Computed values

According to r2SCAN+SOC, the point defect Te_Se in yttrium gallium selenide (Y₂Ga₂Se) (R3̄m) (substituted fraction x = 1/7) has a near-Fermi-level density of states (DOS, window half-width ≈ 0.4 eV) of 0.219 states/eV per atom.

According to DFT (r2SCAN), PdPt₃SeTe₇ (P1) has an avg. distance from Te to its 4 NNs of 2.812 angstrom.